According to r2SCAN, Li<sub>3</sub>AlGeO<sub>5</sub> (No. 33) has an average Li Bader charge of 0.90 e, an average Al Bader charge of 2.56 e, an average Ge Bader charge of 2.43 e and an average O Bader charge of -1.54 e.